Calculated properties

HISS run on CaMgGa2Al, (100) film, about 11 Å thick, with Sn for the outermost Al finished: density of states within about 0.2 eV of the Fermi level = 0.311 states/eV per atom
rev-vdW-DF2 run on triclinic Ge2ZnO2BrCl (P-1) (remark: doubtful: two programs disagree under rev-vdW-DF2) finished: hole mass (harmonic mean over directions) = 1.411 m_e
SevenNet-0 (machine-learned potential) run on monoclinic ordered InAs0.5Sb0.5 (Pm), silicon on the antimony site (site 3 of 3), 1/6 substitution finished: substitution energy = 0.7 eV
r2SCAN run on TiPtO4 (I41md) finished: lattice constant a = 6.497 Å, lattice constant c = 6.085 Å